First-principles data

[r2SCAN on HSE06 geometries] alpha-Al2O3 (R-3c), C on Al's site, charge +2, spin 1/2, about C1 symmetry, nucleus: Al with 6 O at 1.86 to 2.02 Å, 2.02 Å from the atom with the most spin (remark: the isotropic part lacks core polarization): isotropic hyperfine parameter a for ²⁷Al = -10.8 MHz, b(²⁷Al) = (A∥ − A_iso)/2 = 0.68 MHz